| compound | symmetry | case | theory | remark | ballistic conductance [G₀] | ballistic conductance per cross-sectional area [×10¹⁵ S/m²] | ratio to the bulk's ballistic conductance per area | ratio to the bulk's conductivity (at the same constant relaxation time) | share of the ballistic conductance in the majority spin channel [%] |
|---|---|---|---|---|---|---|---|---|---|
| Ti | P63/mmc, #194 | free-standing [2-1-10] NW (diameter 0.47 nm), 3 atoms per unit cell, T = 300 K, transport along the wire axis | RPBE on rescaled r²SCAN geometries | not checked against measurements | 2.56 | 1.10 | 1.77 | 2.14 | 78 |